Q: What does r2SCAN, against HSE06's band edges give for a N substitutional on O (N_O) in α-dimagnesium silicate?
A: The donor ionization energy is 5.59 eV, the depth of the deepest nitrogen defect level is 2.88 eV and the acceptor ionization energy is 2.88 eV.

Task: estimate the a hydrogen-like model (on r2SCAN+rVV10's band mass) result for a Co interstitial defect (Co_i) in tetragonal Bi3O2Se3 (space group I4/mmm, tetragonal) (remark: a hydrogen-like estimate).
Answer: donor ionization energy 0.00 eV

Task: estimate the a hydrogen-like model (on r2SCAN's band mass) result for interstitial Zn in InGa2AlO6 (space group C2/c) (remark: a hydrogen-like estimate).
Answer: donor ionization energy 0.04 eV and distance of the deepest charge transition level from the closer band edge 0.15 eV

Q: What does r2SCAN, against HSE06's band edges give for a Cr substitutional on Ti (Cr_Ti) in monoclinic Pb3TiO5 (space group P21, monoclinic)?
A: The donor ionization energy is 1.90 eV, the acceptor ionization energy is 2.98 eV, the distance of the deepest charge transition level from the closer band edge is 1.66 eV, the defect emission peak energy is 1.07 eV and the classical capture barrier is 0.34 eV.